InGaP2 in R3m, R3m order with 38% unlike pairs
functional: DFT-r2SCAN
energy measured from that of the R3m ordering with an unlike-pair fraction of 25%: 0.521 meV per atom

ordered CdS₀.₅Te₀.₅ in R3m, ordered R3m structure with 38% unlike-atom pairs
functional: SevenNet-l3i5 (machine-learned potential)
energy measured from that of the R3m ordering with an unlike-pair fraction of 25%: 1.049 meV per atom

Hg2SSe in R3m, R3m order with 12% unlike pairs
functional: DFT-PBEsol
energy measured from that of the R3m ordering with an unlike-pair fraction of 25%: -0.190 meV per atom

ordered ZnSe₀.₅Te₀.₅ in R3m, ordered R3m structure with 12% unlike-atom pairs
functional: DFT-HSE06
energy measured from that of the R3m ordering with an unlike-pair fraction of 25%: -0.706 meV per atom

TiSiC₂ in R3m, ordered R3m structure with 50% unlike-atom pairs
functional: RPA@r²SCAN
energy measured from that of the R3m ordering with an unlike-pair fraction of 25%: 57.14 meV per atom

Mg2Hg2ZnTe5 in R3m, R3m order with 0% unlike pairs
functional: DFT-PBEsol
energy measured from that of the R3m ordering with an unlike-pair fraction of 25%: 0.835 meV per atom